DFT results

crystal  space group  functional  density of states within about 0.2 eV of the Fermi level [states/eV per atom]  mean Fermi velocity [10⁵ m/s]  spin polarisation near the Fermi level [%]  largest spin moment on one atom [μB]  measured
CoFe  Pm-3m, #221  LAK  0.269  7.148  -1.68  3.147  ordered moment = 2.9 μB (for Fe)